Calculated properties

formula  symmetry  system  theory  remark  result
amorphous In-Ga-O with In:Ga = 1:5  -  O atom (bonded to 1 In and 2 Ga; 3.14 Å from the defect) at an O vacancy (charge 0; the missing O was bonded to 1 In and 2 Ga; nearest metals Ga at 1.3 Å, Ga at 1.4 Å, In at 2.6 Å, Ga at 3.3 Å and In at 3.7 Å)  HSE06 on r2SCAN geometries  such values missed their lab check; a learned potential made the glass  C_Q(¹⁷O) 4.24 MHz
amorphous In-Ga-Zn oxide (In:Ga:Zn = 1:3:2)  -  In atom (bonded to 6 O; 2.78 Å from the defect) at an O vacancy (charge +2; the missing O was bonded to 1 In, 1 Ga and 2 Zn; nearest metals Ga at 1.9 Å, Zn at 2.3 Å, Zn at 2.3 Å, In at 2.8 Å and Zn at 3.4 Å)  HSE06 on r2SCAN geometries  such values missed their lab check, which had only other elements; a learned potential made the glass  ¹¹⁵In NMR quadrupolar coupling parameter C_Q 281 MHz
metathesis reaction Ti(C₂H₅)Cl₃ + Zn(C₂H₅)₂ → Ti(C₂H₅)₂Cl₂ + Zn(C₂H₅)Cl in the gas phase  -  -  PW6B95-D3(BJ)//ωB97X-D3(BJ)  not checked against measurements  ΔH of reaction at 298 K 8.2 kJ/mol
amorphous In-Ga-O with In:Ga = 1:1  -  O atom (neighbours Ga at 1.85 Å (which has 5 O), Ga at 2.02 Å (5 O), In at 2.19 Å (6 O), In at 2.31 Å (6 O)), quenched structure 8, no defects, broadening of 1 eV, energy axis shifted so the ZnO peak matches experiment  LAK with a full core hole on r2SCAN geometries  not checked against measurements; a learned potential made the glass  O K-edge absorption cross section at the 1st of 2 peaks 1.14 Mb; X-ray absorption cross-section σ at the 2nd of 2 O K-edge peaks 0.34 Mb
the reaction RuF5* → RuF4* + F* on Al-terminated RuAl(100) precovered with 5.6 CH3 per nm²  -  1.07 nm² cell  harmonic transition-state theory on rev-vdW-DF2  this method missed its lab check on clean surfaces' barriers; the layer rearranges into a higher form than its reference, and a lower one may exist; any barrier to entering the layer is left out  log10 of the unblocked reaction probability per gas-surface encounter at 300 °C (no blocking by the layer) 0.0
HfN  Fm-3m  unsupported nanowire of diameter 0.61 nm with its axis along [111], made, 20 atoms/cell, cell formula Hf₁₀N₁₀  r2SCAN meta-GGA  not checked against measurements; partly reconstructed from the ideal cut; magnetic here, unlike the bulk, perhaps spuriously  formation energy per atom relative to the parent bulk crystal at 0 K 1.280 eV/atom; energy relative to bulk, normalised to the nominal surface area (T = 0 K) 2.74 J m-2
amorphous In-Ga-Zn oxide (In:Ga:Zn = 4:1:1)  -  O atom (bonded to 2 Ga and 1 Zn; 3.08 Å from the defect) at an O vacancy holding one H (charge -1; as H on metal; the missing O was bonded to 1 In and 2 Ga; nearest metals Ga at 1.6 Å, In at 1.7 Å, Ga at 2.1 Å, In at 3.5 Å and In at 3.6 Å)  r2SCAN meta-GGA  not checked against measurements; a learned potential made the glass; it may ionize in a larger cell; metals trap two of the electrons, and in HSE06 such forms are almost never as stable as charge +1; without the cell's charged background, about 0.2 eV higher per unit of positive charge; with the core hole its sign may differ  initial-state O 1s binding energy relative to the average for oxygen in the defect-free film 0.09 eV; initial-state O 1s core-level binding energy shift relative to the same atom in the defect-free structure -0.18 eV
CoSi  P2₁3  bound I–vacancy pair, with the vacancy on the Co site,, I with 6 Co and 7 Si neighbors, one Si leaving its site to form the antisite Si_Co  r2SCAN meta-GGA  -  smallest ħω of the three localized I modes in a rigid host lattice 24 meV; ħω_2 of I in the frozen host (ω1 ≤ ω2 ≤ ω3) 24 meV; energy of the highest of the three local vibrational modes of I in a frozen host lattice 27 meV
Si(111), with one OH on each top Si atom  -  ordered monolayer of the aminosilane C10H17NSi (O-H* + R-SiMe2(NMe2) → O-SiMe2R* + HNMe2, R = phenyl), 3.13 molecules per nm², 2 per cell  BEEF-vdW on rev-vdW-DF2 geometries  not checked against measurements; includes a rearrangement of the surface  per-molecule reaction energy ΔEr (from the uncoated surface and gaseous reactant, ΔEr < 0 favorable) -0.25 eV
wurtzite ZnO  P63mc  Ag on Zn's site next to Si on Zn's site, charge +2, spin 1/2, about C1 symmetry, nucleus: Zn with 4 O at 1.96 to 1.98 Å, 3.1 Å from the atom with the most spin  r2SCAN on HSE06 geometries  the sign means little, as η is near 1  quadrupole coupling constant of ⁶⁷Zn -4.89 MHz
2H-MoTe₂:I (P63/mmc, [I] = 2.6×10²⁰ cm⁻³, 1% of Te sites)  -  neutral dopants periodically arranged in the layered bulk, cell fixed to the undoped r2SCAN+rVV10 one, spin-orbit interaction omitted  r2SCAN on r2SCAN+rVV10 geometries  the same calculation in HSE06 missed its lab check; the sampled k-points may miss some valleys  electron optical effective mass 0.570 m0; bare plasma energy 0.792 eV
4H-SiC  -  Oᵢ-Si_{C} associate, at the h site of C, total magnetic moment 0 μ_B for q = +2 and 1 μ_B for q = +1, metastable configuration for q = +1  DD-r2SCAN  one charge is never the lowest (negative U); other motions may carry the capture; such barriers missed their lab check, and real ones can be far lower  Marcus barrier height for electron trapping at the defect with charge +2 0.09 eV
zinc-blende Si₀.₅Ge₀.₅  F-43m  point defect Cr_{Si}, an ordered alloy, charge 0, spin 1, about Td symmetry, nucleus: Si with 4 Ge at 2.40 Å, 6.79 Å from the atom with the most spin, mean of 12 alike  r2SCAN on HSE06 geometries  may be spin-contaminated  spin-up minus spin-down electron count in the atom's Voronoi cell 0.001 electrons
gaseous GaS  -  name: gallium monosulfide  binary-encounter-Bethe (BEB) theory on G0W0 levels//ωB97X-D3(BJ)  not checked against measurements  electron-impact TICS at 70 eV 7.72 Å²; electron-impact TICS at 100 eV 7.20 Å²; electron-impact TICS at 200 eV 5.54 Å²; electron-impact TICS at 500 eV 3.33 Å²; electron-impact TICS at 1000 eV 2.08 Å²
perovskite BaTiO3 with 4 Pb for Ba in 8 formula units  -  one quasi-random cell, stress-free, space group P42mc, pseudocubic axes a ≤ b ≤ c  DFT (PBEsol)  not checked against measurements; the cell is polar, so this may be a frozen ferroelectric's response; includes local shifts around the defects  P_ion (formal charges) 39.4 μC cm⁻²
zircon-type HfSiO₄  -  vanadium dopant on a Si site  HSE06 hybrid DFT  this method missed its lab check on levels  emission FWHM at 300 K for electron capture in charge state +1 0.87 eV
vacuum-separated Hf₀.₅Zr₀.₅O₂ (111) slab containing 6 cation planes and constructed from the non-centrosymmetric orthorhombic structure (space group Pca2_1)  -  polar axis c, Hf and Zr in alternate planes, with 1 × (OH⁻ added on the positive face and H⁺ added on the negative face), doped with 1 Ge for Hf per 45 Å² cell, dopants in the middle layers  r2SCAN+rVV10  not checked against measurements  solution energy (rutile GeO₂ consumed, monoclinic HfO₂ formed) 1.173 eV per Ge
C on Ga's site with added H near the interface of Al2O3 on GaN(0001)  -  3.3 Å into the GaN from interface 1, the Ga face, (0001), of GaN against Al2O3  r2SCAN meta-GGA  one site in one model; not checked against measurements  binding energy of H (positive for bound) referenced to the H interstitial 5.1 Å deep in GaN, EF at the conduction-band minimum of GaN 3.03 eV
pristine Pt(111) surface  -  reaction CoCp(CO)2 → Co(C5H5)(CO)* + CO* (dissociative adsorption), slab model with a 1.07 nm² lateral cell  r2SCAN+rVV10  a structure isn't fully relaxed  Bader charge on the reacting Co atom in the transition state 0.71 e; Bader charge on the reacting C atom in the transition state 1.07 e
CF₃CHO(ads) → CF₃CO(ads) + H(ads) on Ir(111) at an I precoverage of 2.9 nm⁻²  -  slab area 1.03 × 10⁻¹⁴ cm² per cell  harmonic transition-state theory on rev-vdW-DF2  this method missed its lab check on clean surfaces' barriers; any barrier to entering the layer is left out; only an estimate, as no saddle converged  log10 of the unblocked reaction probability per gas-surface encounter at 300 °C (no blocking by the layer) 0.0
ordered Mg₀.₂₅Zn₀.₇₅Se  P-43m  point defect Siᵢ, ordered alloy  DD-RSH-CAM  a lower state may be missing; the guest may have taken a host atom's site; this method missed its lab check  E(+4/+2) - E_VBM 1.11 eV; E_CBM - E(+4/+2) 2.26 eV
amorphous In-Zn-O with In:Zn = 2:1  -  In atom (neighbours O at 2.10, 2.10 and 2.12 Å; H at 1.87 and 1.89 Å; nearest metal In at 3.15 Å; 1.7 Å from the defect) at an O vacancy holding two H (charge 0; as two H on metals; the missing O was bonded to 4 In; nearest metals In at 1.7 Å, In at 2.4 Å, In at 2.4 Å, In at 2.8 Å and Zn at 3.7 Å)  HSE06 on r2SCAN geometries  such values missed their lab check, which had only other elements; a learned potential made the glass; includes a lasting rearrangement of the glass  ¹¹⁵In NMR quadrupolar coupling parameter C_Q -116 MHz; η (EFG) 0.60
amorphous Ga-Zn-O with Ga:Zn = 5:1  -  O atom (bonded to 3 Ga; 3.04 Å from the defect) at interstitial H (charge +1; as a hydroxyl; nearest metals Ga at 2.3 Å, Zn at 2.3 Å, Ga at 2.7 Å, Ga at 3.0 Å and Ga at 3.6 Å)  HSE06 on r2SCAN geometries  such values missed their lab check; a learned potential made the glass  C_Q(¹⁷O) 5.85 MHz
Ta₅N₆  P6₃/mcm  bound C–vacancy pair, with the vacancy on the N site,, C adjacent to 5 Ta and 1 N, E_f(vacancy) included, reference states: C(diamond) for the solute, pure N for the removed atom  r2SCAN meta-GGA  not checked against measurements; the real crystal is probably full of vacancies, unlike this ideal one  solution energy without ZPE correction 1.02 eV